DFT results

According to r2SCAN, Yb2S3 (space group R-3c) has a magnitude of the Yb spin magnetic moment with spin-orbit coupling of 0.65 μ_B.

At the HSE06 level, C6H18Cl4MnN2 (space group P21/c) shows a theoretical bandgap energy of 5.43 eV.

According to HSE06, KEu2Br6 (space group P-31m) has a theoretical bandgap energy of 0.00 eV.

According to r2SCAN, hexagonal C₂PSiV₄ (space group P6̄m2) has an ε′(633 nm) of -0.25 and an optical dielectric constant (imaginary part, 633 nm) of 20.